Calculated properties

fluorinated β-phase Ga2O3(010) with 11.6 F per square nanometre, reaction Ga* + F* + iPrOH(g) → Ga(OiPr)* + HF(g) at a top Ga atom (originally bonded to 3 F and 2 O), surface area of 1.37 nm² per cell by r²SCAN+rVV10 (remark: not checked against measurements; the surface is metastable, as it has a lower form) -> reaction energy for uptake of the ligand -0.50 eV
GaF3 (01-12) facet at its site of sixfold coordination, reaction Ga* + F* + SiCl4(g) → GaCl* + SiFCl3(g) at a top Ga atom (originally bonded to 6 F), surface area of 2.01 nm² per cell by rev-vdW-DF2//r²SCAN+rVV10 (remark: not checked against measurements) -> reaction energy for uptake of the ligand -0.72 eV
β-ZrF4(100) slab, reaction ZrH3* + F* + SiH4(g) → ZrH4* + SiH3F(g) at a top Zr atom (originally bonded to 6 F), surface area of 1.54 nm² per cell by HSE06-D3(BJ)//r²SCAN+rVV10 (remark: not checked against measurements) -> reaction energy for uptake of the ligand 1.01 eV
F-terminated wurtzite ZnO(10-10) with 11.9 F/nm², reaction Zn* + F* + HCOOH(g) → Zn(HCOO)* + HF(g) at a top Zn atom (originally bonded to 4 F and 1 O), surface area of 1.34 nm² per cell by RPBE//r²SCAN+rVV10 (remark: not checked against measurements; the surface is metastable, as it has a lower form) -> reaction energy for uptake of the ligand 0.42 eV
bare α-Al2O3(0001), reaction AlCl3(py)* + pyridine(g) → AlCl3(py)2* (py = pyridine) at a top Al atom (originally bonded to 3 O), 1.37 nm² cell by ωB97M-V//r²SCAN+rVV10 (remark: not checked against measurements; a state may be metastable; crowded by its periodic images) -> reaction energy for uptake of the ligand -1.06 eV
(10-14) CoCl2 surface, reaction Co(NH3)* + NH3(g) → Co(NH3)2* at a top Co atom (originally bonded to 5 Cl), surface area of 1.49 nm² per cell by r²SCAN+rVV10 (remark: not checked against measurements) -> reaction energy for uptake of the ligand -0.79 eV
α-AlF3(01-12) at its fivefold site, reaction AlI* + F* + SiI4(g) → AlI2* + SiFI3(g) at a top Al atom (originally bonded to 5 F), 1.92 nm² cell by RPBE//r²SCAN+rVV10 (remark: not checked against measurements; a state may be metastable) -> reaction energy for uptake of the ligand 0.98 eV
fivefold-coordinated site on ScF3(100), reaction Sc* + F* + CH3OH(g) → Sc(OCH3)* + HF(g) at a top Sc atom (originally bonded to 5 F), surface area of 1.62 nm² per cell by ωB97M-V//r²SCAN+rVV10 (remark: not checked against measurements) -> reaction energy for uptake of the ligand 0.27 eV
GaN(0001), with three F for every four top Ga atoms, reaction Ga(CH3)* + F* + CH4(g) → Ga(CH3)2* + HF(g) at a top Ga atom (originally bonded to 3 N and 3 F), surface area of 1.40 nm² per cell by rev-vdW-DF2//r²SCAN+rVV10 (remark: not checked against measurements; a state may be metastable; the polar slab has an unscreened field) -> reaction energy for uptake of the ligand 3.38 eV
amorphous HfF4, reaction HfBr3* + F* + HBr(g) → HfBr4* + HF(g) at a top Hf atom (originally bonded to 6 F), 1.39 nm² cell by rev-vdW-DF2//r²SCAN+rVV10 (remark: not checked against measurements; a state may be metastable; one site of one small amorphous model) -> reaction energy for uptake of the ligand 0.83 eV
am-HfO2 with 6.7 F per nm² of surface, reaction HfH* + F* + SiH4(g) → HfH2* + SiH3F(g) at a top Hf atom (originally bonded to 5 F and 1 O), surface area of 1.19 nm² per cell by ωB97M-V//r²SCAN+rVV10 (remark: not checked against measurements; one patch of a glass that a learned potential made; the surface is metastable, as it has a lower form) -> reaction energy for uptake of the ligand 0.91 eV
LaCl3(10-10), reaction La* + pyridine(g) → La(py)* (py = pyridine) at a top La atom (originally bonded to 8 Cl), 1.96 nm² cell by HSE06-D3(BJ)//r²SCAN+rVV10 (remark: not checked against measurements) -> reaction energy for uptake of the ligand -1.33 eV
β-ZrF4(-111) slab, reaction Zr(acac)* + F* + Hacac(g) → Zr(acac)2* + HF(g) at a top Zr atom (originally bonded to 6 F), surface area of 1.80 nm² per cell by HSE06-D3(BJ)//r²SCAN+rVV10 (remark: not checked against measurements) -> reaction energy for uptake of the ligand -0.04 eV
ZnF2 (110) with one ZnF2 unit added, reaction Zn* + F* + Hhfac(g) → Zn(hfac)* + HF(g) at the added Zn atom (originally bonded to 5 F), surface area of 1.65 nm² per cell by r²SCAN+rVV10 (remark: not checked against measurements) -> reaction energy for uptake of the ligand -0.97 eV
adatom on Rh(111), reaction RhCl2* + PMe3(g) → RhCl2(PMe3)* at the added Rh atom (originally bonded to 3 Rh), surface area of 1.55 nm² per cell by RPBE//r²SCAN+rVV10 (remark: not checked against measurements; a state may be metastable; its electronic state is in doubt; r2SCAN+rVV10's magnetism here may be an artefact) -> reaction energy for uptake of the ligand -1.20 eV
non-crystalline AlOF, reaction Al(acac)* + F* + Hacac(g) → Al(acac)2* + HF(g) at a top Al atom (originally bonded to 4 F and 2 O), rebuilt surface geometry, in-plane cell area 1.39 nm² by ωB97M-V//r²SCAN+rVV10 (remark: not checked against measurements; a state may be metastable; one site of one small amorphous model) -> reaction energy for uptake of the ligand 0.27 eV
LaF3(0001), reaction La(CH3)2* + F* + CH4(g) → La(CH3)3* + HF(g) at a top La atom (originally bonded to 9 F), 1.33 nm² cell by ωB97M-V//r²SCAN+rVV10 (remark: not checked against measurements) -> reaction energy for uptake of the ligand 3.43 eV
exposed (100) plane of delta-phase ZnCl2, reaction Zn(N2H4)* + N2H4(g) → Zn(N2H4)2* at a top Zn atom (originally bonded to 4 Cl), surface area of 1.82 nm² per cell by r²SCAN+rVV10 (remark: not checked against measurements) -> reaction energy for uptake of the ligand -1.41 eV
(10-14) NiCl2 surface, reaction Ni* + DME(g) → Ni(DME)* (DME = 1,2-dimethoxyethane) at a top Ni atom (originally bonded to 5 Cl), surface area of 1.44 nm² per cell by HSE06-D3(BJ)//r²SCAN+rVV10 (remark: not checked against measurements) -> reaction energy for uptake of the ligand -1.03 eV
(110) MgF2 surface, reaction Mg* + F* + CH4(g) → Mg(CH3)* + HF(g) at a top Mg atom (originally bonded to 5 F), surface area of 1.58 nm² per cell by RPBE//r²SCAN+rVV10 (remark: not checked against measurements; a state may be metastable) -> reaction energy for uptake of the ligand 3.57 eV
(10-14) MgCl2 surface, reaction Mg(PMe3)* + PMe3(g) → Mg(PMe3)2* at a top Mg atom (originally bonded to 5 Cl), surface area of 1.56 nm² per cell by r²SCAN+rVV10 (remark: not checked against measurements; a state may be metastable) -> reaction energy for uptake of the ligand -0.23 eV
fluorinated monoclinic ZrO2(-111), with 18.0 F per nm², reaction Zr(HCOO)3* + F* + HCOOH(g) → Zr(HCOO)4* + HF(g) at a top Zr atom (originally bonded to already come out onto the surface, 6.4 Å from its site, and has 6 F), in a rebuilt form of the surface, 1.33 nm² cell by HSE06-D3(BJ)//r²SCAN+rVV10 (remark: not checked against measurements; includes a rearrangement of the surface; the surface has many rebuilt forms, and lower ones may exist; the surface is metastable, as it has a lower form) -> reaction energy for uptake of the ligand 0.02 eV
amorphous SiO2 at a free-OH density of 1.4 nm⁻², reaction Si* + CH3OH(g) → Si(OCH3)* + H* (on O) at a top Si atom (originally bonded to 4 O), surface area of 1.45 nm² per cell by r²SCAN+rVV10 (remark: not checked against measurements; one patch of a glass that a learned potential made; the site is in a strained three-membered ring; the surface is metastable, as it has a lower form) -> reaction energy for uptake of the ligand -1.93 eV
surface-fluorinated bixbyite In2O3(111) (F coverage: 3.4 atoms/nm²), reaction In(OCH3)2* + F* + Si(CH3)3(OCH3)(g) → In(OCH3)3* + SiF(CH3)3(g) at a top In atom (originally bonded to 3 O and 3 F), surface area of 1.78 nm² per cell by rev-vdW-DF2//r²SCAN+rVV10 (remark: not checked against measurements) -> reaction energy for uptake of the ligand -0.37 eV
AlN(0001), with three F for every four top Al atoms, reaction Al* + F* + HCl(g) → AlCl* + HF(g) at a top Al atom (originally bonded to 3 N and 3 F), surface area of 1.33 nm² per cell by RPBE//r²SCAN+rVV10 (remark: not checked against measurements; the polar slab has an unscreened field) -> reaction energy for uptake of the ligand 0.12 eV
Co(0001) with an adatom, reaction CoCl2* + PMe3(g) → CoCl2(PMe3)* at the added Co atom (originally bonded to 3 Co), 1.31 nm² cell by rev-vdW-DF2//r²SCAN+rVV10 (remark: not checked against measurements; a state may be metastable) -> reaction energy for uptake of the ligand -1.69 eV
(100)-oriented NiO with a clean surface, reaction Ni(acac)* + Hacac(g) → Ni(acac)2* + H* (on O) at a top Ni atom (originally bonded to 5 O), surface area of 1.38 nm² per cell by r²SCAN+rVV10 (remark: not checked against measurements; crowded by its periodic images) -> reaction energy for uptake of the ligand -1.50 eV
bare rutile TiO2(110), reaction Ti(OCH3)3* + CH3OH(g) → Ti(OCH3)4* + H* (on O) at a top Ti atom (originally bonded to 5 O), 1.15 nm² cell by rev-vdW-DF2//r²SCAN+rVV10 (remark: not checked against measurements; a state may be metastable; sensitive to the slab's thickness) -> reaction energy for uptake of the ligand -0.67 eV
(010) YF3 surface, reaction Y* + F* + Hacac(g) → Y(acac)* + HF(g) at a top Y atom (originally bonded to 8 F), surface area of 1.66 nm² per cell by HSE06-D3(BJ)//r²SCAN+rVV10 (remark: not checked against measurements) -> reaction energy for uptake of the ligand -0.16 eV
(001) CuCl2 surface, reaction Cu* + CH3CN(g) → Cu(CH3CN)* at a top Cu atom (originally bonded to 4 Cl), surface area of 1.67 nm² per cell by r²SCAN+rVV10 (remark: not checked against measurements; a lower magnetic state may exist; a state may be metastable; another spin state is close in energy; includes a change of distant moments) -> reaction energy for uptake of the ligand 0.22 eV
bare MgO(100), reaction Mg* + Htfac(g) → Mg(tfac)* + H* (on O) (tfac = trifluoroacetylacetonate) at a top Mg atom (originally bonded to 5 O), 1.41 nm² cell by ωB97M-V//r²SCAN+rVV10 (remark: not checked against measurements) -> reaction energy for uptake of the ligand -1.81 eV